## As<sub>2</sub>Se<sub>3</sub>, sheet
PBEsol results
EA: 4.43 eV

## Fe<sub>3</sub>C (Pnma, orthorhombic)
r²SCAN results
DOS near E<sub>F</sub> (about ±0.4 eV): 0.545 states/eV per atom
spin polarisation near the Fermi level: -32.22 %
largest local spin magnetic moment μ<sub>spin</sub>: 2.199 μ_B

## Au4Cu2Pd3Sn3 (P3m1)
PBE results
computed VBM–CBM gap: 0.00 eV

## Co5Pd (P-3m1)
EAM (force field) results
cell volume per atom: 11.9 Å^3/atom

## CdAlS<sub>2</sub>Cl (P2/m, monoclinic), under an applied pressure of 1.5 GPa
LDA results
average electron effective mass: 0.25 m_0

## V<sub>7</sub>Ni<sub>6</sub>B<sub>8</sub> (P6/m, hexagonal)
PBE results
ΔH<sub>f</sub>: -0.55 eV/atom

## Ga5P4As (Imm2)
PET-OMat-S+D3(BJ) (machine-learned potential) results
remark: without LO-TO splitting
highest Γ-point phonon frequency: 384 cm^-1

## Sn3HgSe4 (R-3m)
MACE-MPA-0 (machine-learned potential) results
cell volume per atom: 26.7 Å^3/atom

## CaCu5-type LaCo<sub>5</sub>, +2.4% (11-20) biaxial strain
PBEsol results
strain perpendicular to the (11-20) plane: -2.948 %

## PtCoSi (P3m1, trigonal)
PBE results
ΔH<sub>f</sub>: -0.44 eV/atom

## YGa4N5 (R-3m)
PBEsol results
remark: doubtful
directionally averaged hole effective mass (harmonic mean): 0.948 m_0

## FeReS<sub>4</sub> (P2/m, monoclinic)
PBEsol results
cell volume per atom: 14.4 Å^3/atom